DFT results

| Formula | Symmetry | Functional | Result |
|---|---|---|---|
| YMn2Si2C | P4/mmm | DFT-r2SCAN | electrons per atom (filled shells, Y 4d) 2.3; band centre from the Fermi level (filled shells, Y 4d) -3.30 eV; electrons per atom (filled shells, Mn 3d) 5.8; band centre from the Fermi level (filled shells, Mn 3d) -2.73 eV; electrons per atom (filled shells, Si 3p) 2.9; band centre from the Fermi level (filled shells, Si 3p) -3.86 eV |
| Sc8Si3Te4S | R-3m | DFT-r2SCAN | electrons per atom (filled shells, Te 5p) 4.7; band centre from the Fermi level (filled shells, Te 5p) -3.82 eV; electrons per atom (filled shells, S 3p) 4.8; band centre from the Fermi level (filled shells, S 3p) -5.08 eV |
| 6H-SiC | P63mc | DFT-r2SCAN | electrons per atom (filled shells, Si 3p) 2.0; electrons per atom (filled shells, C 2p) 3.8; band centre from the valence band top (filled shells, C 2p) -3.66 eV |
| Ca2Au3Ga6 | P-62m | DFT-r2SCAN | electrons per atom (filled shells, Au 5d) 9.6; band centre from the Fermi level (filled shells, Au 5d) -5.28 eV; electrons per atom (filled shells, Ga 4s) 1.2; band centre from the Fermi level (filled shells, Ga 4s) -6.31 eV; electrons per atom (filled shells, Ga 4p) 2.3; band centre from the Fermi level (filled shells, Ga 4p) -3.37 eV |
| hexagonal Sn4Au6Ba | No. 174 | DFT-r2SCAN | electrons per atom (filled shells, Ba 5p) 6.0; band centre from the Fermi level (filled shells, Ba 5p) -13.85 eV; electrons per atom (filled shells, Au 5d) 9.7; band centre from the Fermi level (filled shells, Au 5d) -4.68 eV; electrons per atom (filled shells, Sn 5s) 1.7; band centre from the Fermi level (filled shells, Sn 5s) -7.13 eV |
| Y2RhGe2 | C2/m | DFT-r2SCAN | electrons per atom (filled shells, Ge 4p) 3.0; band centre from the Fermi level (filled shells, Ge 4p) -2.89 eV |
| LuBr3 | C2/m | r2SCAN+rVV10 | electrons per atom (filled shells, Lu 5d) 1.8; electrons per atom (filled shells, Lu 4f) 14; band centre from the valence band top (filled shells, Lu 4f) -3.40 eV; electrons per atom (filled shells, Br 4p) 5.3; band centre from the valence band top (filled shells, Br 4p) -1.42 eV |
| orthorhombic GeO2 | No. 70 | DFT-r2SCAN | electrons per atom (filled shells, Ge 4s) 0.5; band centre from the valence band top (filled shells, Ge 4s) -7.58 eV; electrons per atom (filled shells, Ge 4p) 0.9; band centre from the valence band top (filled shells, Ge 4p) -3.87 eV; electrons per atom (filled shells, O 2p) 5.1; band centre from the valence band top (filled shells, O 2p) -1.87 eV |
| monoclinic InLiTeSe | No. 9 | r2SCAN+rVV10 | electrons per atom (filled shells, In 5s) 1.1; band centre from the valence band top (filled shells, In 5s) -5.63 eV; electrons per atom (filled shells, In 5p) 1.6; electrons per atom (filled shells, Te 5s) 1.7; band centre from the valence band top (filled shells, Te 5s) -10.27 eV; electrons per atom (filled shells, Te 5p) 4.6 |
| tetragonal Ru2LaSb2 | No. 129 | DFT-r2SCAN | electrons per atom (filled shells, La 5d) 2.1; band centre from the Fermi level (filled shells, La 5d) -2.37 eV; electrons per atom (filled shells, La 4f) 0.2; band centre from the Fermi level (filled shells, La 4f) -1.54 eV; electrons per atom (filled shells, Ru 4d) 7.6; band centre from the Fermi level (filled shells, Ru 4d) -2.05 eV |
| monoclinic MnZnLa2O6 | No. 12 | r2SCAN+U | electrons per atom (filled shells, La 5d) 1.1; band centre from the valence band top (filled shells, La 5d) -2.68 eV; electrons per atom (filled shells, La 4f) 0.2; band centre from the valence band top (filled shells, La 4f) -1.78 eV; electrons per atom (filled shells, Zn 3d) 9.9; band centre from the valence band top (filled shells, Zn 3d) -4.49 eV |
| cubic IrYP | No. 198 | DFT-r2SCAN | electrons per atom (filled shells, Y 4d) 2.1; band centre from the Fermi level (filled shells, Y 4d) -2.84 eV; electrons per atom (filled shells, Ir 5d) 8.0; band centre from the Fermi level (filled shells, Ir 5d) -3.32 eV; electrons per atom (filled shells, P 3p) 3.6; band centre from the Fermi level (filled shells, P 3p) -4.97 eV |
| Pd5AgBi2 | I4/mmm | DFT-r2SCAN | electrons per atom (filled shells, Pd 4d) 9.4; band centre from the Fermi level (filled shells, Pd 4d) -2.51 eV; electrons per atom (filled shells, Ag 4d) 9.8; band centre from the Fermi level (filled shells, Ag 4d) -4.43 eV; electrons per atom (filled shells, Bi 6s) 1.8; band centre from the Fermi level (filled shells, Bi 6s) -10.87 eV |
| monoclinic Ni4ZrHf2As4 | No. 6 | DFT-r2SCAN | electrons per atom (filled shells, As 4s) 1.5; band centre from the Fermi level (filled shells, As 4s) -12.33 eV; electrons per atom (filled shells, As 4p) 3.8; band centre from the Fermi level (filled shells, As 4p) -4.53 eV |
| orthorhombic FrOH·H2O | No. 36 | DFT-r2SCAN | electrons per atom (filled shells, O 2p) 5.1; band centre from the valence band top (filled shells, O 2p) -2.05 eV; electrons per atom (filled shells, H 1s) 0.4; band centre from the valence band top (filled shells, H 1s) -5.72 eV |
| tetragonal In4CuTi5 | No. 123 | DFT-r2SCAN | electrons per atom (filled shells, In 5p) 2.5; band centre from the Fermi level (filled shells, In 5p) -3.15 eV |
| tetragonal Ga2Ni2Sr | No. 129 | DFT-r2SCAN | electrons per atom (filled shells, Ni 3d) 8.9; band centre from the Fermi level (filled shells, Ni 3d) -1.74 eV; electrons per atom (filled shells, Ga 4s) 1.4; band centre from the Fermi level (filled shells, Ga 4s) -6.46 eV; electrons per atom (filled shells, Ga 4p) 2.5; band centre from the Fermi level (filled shells, Ga 4p) -2.60 eV |
| hexagonal Al3RuTi2 | No. 194 | DFT-r2SCAN | electrons per atom (filled shells, Ti 3d) 2.8; band centre from the Fermi level (filled shells, Ti 3d) -1.44 eV; electrons per atom (filled shells, Ru 4d) 7.5; band centre from the Fermi level (filled shells, Ru 4d) -2.61 eV; electrons per atom (filled shells, Al 3p) 2.4; band centre from the Fermi level (filled shells, Al 3p) -3.48 eV |
| triclinic C7H6ClFN2S | No. 2 | r2SCAN+rVV10 | electrons per atom (filled shells, S 3p) 4.4; band centre from the valence band top (filled shells, S 3p) -1.12 eV; electrons per atom (filled shells, Cl 3p) 5.0; band centre from the valence band top (filled shells, Cl 3p) -3.74 eV; electrons per atom (filled shells, F 2p) 5.2; band centre from the valence band top (filled shells, F 2p) -6.40 eV |
| paramontroseite VO2 | - | r2SCAN+U | electrons per atom (filled shells, V 3d) 2.9; band centre from the Fermi level (filled shells, V 3d) -3.93 eV; electrons per atom (filled shells, O 2p) 4.8; band centre from the Fermi level (filled shells, O 2p) -4.40 eV |
| monoclinic Au2Pd3Sb2 | No. 12 | DFT-r2SCAN | electrons per atom (filled shells, Sb 5p) 3.3; band centre from the Fermi level (filled shells, Sb 5p) -4.24 eV |
| orthorhombic C12H12NaO12Tb | No. 20 | r2SCAN+rVV10 | electrons per atom (filled shells, O 2p) 4.8; band centre from the valence band top (filled shells, O 2p) -3.44 eV |
| PdZrTe2 | P3m1 | r2SCAN+rVV10 | electrons per atom (filled shells, Pd 4d) 9.2; band centre from the valence band top (filled shells, Pd 4d) -4.32 eV; electrons per atom (filled shells, Zr 4d) 2.8; band centre from the valence band top (filled shells, Zr 4d) -3.22 eV; electrons per atom (filled shells, Te 5s) 1.8; band centre from the valence band top (filled shells, Te 5s) -11.85 eV |
| tetragonal NiBaSi | No. 129 | r2SCAN+rVV10 | electrons per atom (filled shells, Ba 5p) 6.0; band centre from the Fermi level (filled shells, Ba 5p) -13.90 eV; electrons per atom (filled shells, Ni 3d) 8.9; band centre from the Fermi level (filled shells, Ni 3d) -2.33 eV; electrons per atom (filled shells, Si 3p) 3.5; band centre from the Fermi level (filled shells, Si 3p) -2.83 eV |
| orthorhombic Hf8NiTe6 | No. 59 | DFT-r2SCAN | electrons per atom (filled shells, Ni 3d) 8.7; band centre from the Fermi level (filled shells, Ni 3d) -2.59 eV; electrons per atom (filled shells, Hf 5d) 3.1; band centre from the Fermi level (filled shells, Hf 5d) -2.24 eV; electrons per atom (filled shells, Te 5s) 1.7; band centre from the Fermi level (filled shells, Te 5s) -12.18 eV |
| monoclinic Na3NiAsO7C | No. 11 | r2SCAN+U | electrons per atom (filled shells, Ni 3d) 8.2; band centre from the valence band top (filled shells, Ni 3d) -2.28 eV; electrons per atom (filled shells, C 2p) 1.4; band centre from the valence band top (filled shells, C 2p) -6.14 eV; electrons per atom (filled shells, As 4s) 0.5; band centre from the valence band top (filled shells, As 4s) -8.50 eV |
| monoclinic C2H5N3OS | No. 14 | r2SCAN+rVV10 | electrons per atom (filled shells, C 2p) 2.1; band centre from the valence band top (filled shells, C 2p) -6.46 eV; electrons per atom (filled shells, H 1s) 0.5; band centre from the valence band top (filled shells, H 1s) -7.92 eV; electrons per atom (filled shells, O 2p) 4.7; band centre from the valence band top (filled shells, O 2p) -3.86 eV |
| rhombohedral Ga2PdLa | No. 166 | DFT-r2SCAN | electrons per atom (filled shells, Ga 4s) 1.1; band centre from the Fermi level (filled shells, Ga 4s) -6.16 eV; electrons per atom (filled shells, Ga 4p) 2.1; band centre from the Fermi level (filled shells, Ga 4p) -2.39 eV |
| orthorhombic ThCe2S5 | No. 62 | DFT-r2SCAN | electrons per atom (filled shells, Ce 5d) 1.7; electrons per atom (filled shells, Ce 4f) 1.2; band centre from the valence band top (filled shells, Ce 4f) -0.33 eV; electrons per atom (filled shells, Th 6d) 2.3; electrons per atom (filled shells, Th 5f) 0.6; band centre from the valence band top (filled shells, Th 5f) -2.37 eV |
| triclinic C13H10BrN3O | No. 2 | r2SCAN+rVV10 | electrons per atom (filled shells, N 2p) 3.5; band centre from the valence band top (filled shells, N 2p) -5.31 eV; electrons per atom (filled shells, Br 4p) 5.0; band centre from the valence band top (filled shells, Br 4p) -2.62 eV |
| RbBiP2S6 | P21 | r2SCAN+rVV10 | electrons per atom (filled shells, Rb 4p) 6.0; band centre from the valence band top (filled shells, Rb 4p) -9.55 eV; electrons per atom (filled shells, Bi 6s) 2.0; band centre from the valence band top (filled shells, Bi 6s) -9.84 eV; electrons per atom (filled shells, Bi 6p) 2.1; electrons per atom (filled shells, P 3p) 2.9 |
| K4SnO4 | P-1 | DFT-r2SCAN | electrons per atom (filled shells, K 3p) 6.0; band centre from the valence band top (filled shells, K 3p) -12.08 eV; electrons per atom (filled shells, Sn 5s) 0.9; band centre from the valence band top (filled shells, Sn 5s) -7.12 eV; electrons per atom (filled shells, Sn 5p) 1.0; band centre from the valence band top (filled shells, Sn 5p) -1.99 eV |